First-principles data

Compound, Symmetry, System, Theory, Result, lab value
α-FeSi2, -, "point defect Ru(Si), site fraction 1/16", rMS-RPBEl, substitutional energy 1.11 eV, -
TiTaSi, -, "(100) film, thickness ≈ 11 Å, indices referred to the ordered cell, Hf substituted for the outermost Ti", MS0, D(E) averaged from about 0.2 eV below to about 0.2 eV above EF 0.709 states/eV per atom, -
MgSc2Si2, P4/mbm, "Nb substituting for Sc, 1 in 12", GGA-PBEsol, D(E) averaged from about 0.4 eV below to about 0.4 eV above EF 0.415 states/eV per atom, -
TiGeO4, P21/c, "(001) surface plane, 9.8 Å thick", HSE06, computed min. direct gap 3.636 eV, -
SrPdZnSn2, -, "(100) film, thickness ≈ 9 Å, indices referred to the ordered cell, Au substituted for the outermost Pd", LDA, WF 3.88 eV, -
FePd3, R-3m, "(11-20) surface plane, 6.8 Å thick", LDA, computed band gap 0.00 eV, "bulk FePd3 (Pm-3m): band gap 0 eV (a metal, no gap)"
MoVSe2Te2, Pm, -, r²SCAN, net magnetic moment μ 0.14 μ_B/atom, -
La3ScZn4, P4/mmm, "(110) surface, 12.3 Å film", GGA-PBEsol, WF 3.21 eV, -
NiCo2Se4, C2/m, "(010) surface, 7.1 Å film", LDA, D(E) averaged from about 0.2 eV below to about 0.2 eV above EF 0.812 states/eV per atom, -
TiO2-II, Pbcn, "Mn substituting for Ti, 1 in 8", GGA-PBEsol, substitutional energy 4.41 eV, -
Ir2BiSbSe2, P21, -, r²SCAN, formation enthalpy -0.44 eV/atom, -
GaAlSb2, Pmm2, "neutral point defect Al(Sb) (site 1 of 6), 24-atom simulation cell", rVV10, computed max. energy gap near EF 0.272 eV; computed gap between the highest occupied and lowest unoccupied levels 0.000 eV, -
MgZn5S3Se3, Cm, "neutral point defect V(S) (next to 4 Zn), 36-atom simulation cell", r²SCAN, computed max. energy gap near EF 2.257 eV; computed gap between the highest occupied and lowest unoccupied levels 2.257 eV, -
Cd5ZnS2Te4, Pm, "neutral point defect Zn(i), 24-atom simulation cell", HSE06, computed max. energy gap near EF 0.724 eV, -
scheelite-type ScVO4, I41/a, "Ta substituting for V, 1 in 8", GGA-PBEsol, substitutional energy -1.46 eV, -
MgYSn2, I-42m, "neutral Mg-on-Y antisite (12-fold site), 32-atom cell", r²SCAN, D(E) averaged from about 0.4 eV below to about 0.4 eV above EF 0.270 states/eV per atom, -